Calculated properties

Compound & Space group & Case & Theory & Ionization potential [eV] \\
\hline
(001) AgCaLaTe₃ surface & P2₁/m & 9.5 Å thick & PBEsol & 4.9 \\
RbHS & R3m & (11-20) surface, 7.7 Å film & optB86b-vdW & 4.6 \\
I₆Mn₂Pb & C2/m & 2D sheet, 1-layer & LDA & 5.6 \\
BSe & - & neutral Se vacancy in a sheet, 36-atom cell & PBEsol & 4.6 \\
Cs2PdTeO6 & P-3m1 & (11-20) surface, 9.6 Å film & vdW-DF2 & 6.3 \\
(101̄0) MgO₃Zn₂ surface & P3̄m1 & 5.2 Å thick & LDA & 5.1 \\
(101̄0) Br₂ClCs₃ surface & P3̄m1 & 13.0 Å thick & HSE06 & 5.6 \\
(100) Ag₂S₂SeSn surface & Cmc2₁ & 18.3 Å thick & HISS+SOC & 6.2 \\